DFT results

formula  space group  case  theory  remark  electron band mass [m_0]
orthorhombic GeSnSiN4  No. 24  -  GLLB-SC  -  0.26
Ca4OF6  P42/nmc  -  PBEsol  -  0.57
monoclinic Al12Sb3PAs8  No. 8  -  LDA  doubtful  0.11
tetragonal Hf2SnGeO8  No. 119  -  PBEsol  -  0.42
cubic KRb2Bi  No. 216  -  PBE+D3  doubtful: the gap is so narrow that the bands may be inverted  0.04
trigonal ordered Sn0.75Ge0.25Se2  No. 164  two-dimensional structure, number of layers: 1  PBE+D3(BJ)  -  0.37
triclinic Ti2SnGeO8  No. 2  -  SCAN  -  1.06
MgZn3CdO5  Cm  -  PBEsol  -  0.15
ScAlTaVO8  I-4  -  r2SCAN  -  1.56
trigonal ZrPI  No. 156  two-dimensional structure, number of layers: 1  r2SCAN+rVV10  -  0.60
4H-CdI2  No. 186  -  PBEsol+D3(BJ)  -  0.45
monoclinic Mg2AlInP2O10  No. 4  -  r2SCAN  -  0.56